First-principles data

- hydrogen interstitial close to the amorphous La$_{2}$O$_{3}$/amorphous HfO$_{2}$ interface, within amorphous HfO$_{2}$, 2.6 Å off interface 1, attached to 1 O in charge state q = +1, to 1 Hf and 2 La in charge state q = -1: HSE06 (remark: one site in one model; the H stays a proton, with its electrons on the stack's own atoms; a charge may be bound only by the small cell; this method missed its lab check) isotropic Hf-177 hyperfine coupling of the atom with the most spin (charge state 0) 29.1 MHz
- an O vacancy with added Cl near the interface of amorphous HfO2 on amorphous SiO2, 5.5 Å into the amorphous HfO2 from interface 1: HSE06 (remark: one site in one model; this method missed its lab check) isotropic Hf-177 hyperfine coupling of the atom with the most spin (charge state 0) 62.9 MHz